compound  symmetry  functional  remark  highest Γ-point phonon frequency [cm^-1]
NiPtCo4  Pmm2  GGA-PBEsol  without LO-TO splitting  272
SnNi5Se2  I4/mmm  DFT-LDA  without LO-TO splitting  295
BaAl2Sn2  I4/mmm  GGA-PBEsol  without LO-TO splitting  236
CsClF  I4/mmm  PET-MAD-S 1.6+D3(BJ) (machine-learned potential)  without LO-TO splitting  430